1. Mn4GaAl (Cmmm): SevenNet-l3i5 (machine-learned potential) (remark: doubtful: it relaxed to a cell whose proportions differ from the given one's by over 8%) shear modulus (VRH average) 62.01 GPa, Young's modulus (Voigt–Reuss–Hill average) 158.7 GPa, isotropic Poisson ratio (VRH) 0.279, longitudinal sound velocity vl (polycrystalline) 5.312 km/s, polycrystalline transverse sound velocity 2.939 km/s, θD from elastic constants 423.5 K
2. W6Ti7 (R-3m, rhombohedral): SevenNet-l3i5 (machine-learned potential) shear modulus (VRH average) 32.00 GPa, Young's modulus (Voigt–Reuss–Hill average) 90.14 GPa, elastic modulus C11 261.4 GPa, elastic modulus C12 150.3 GPa, elastic modulus C13 128.9 GPa, elastic modulus C33 179.8 GPa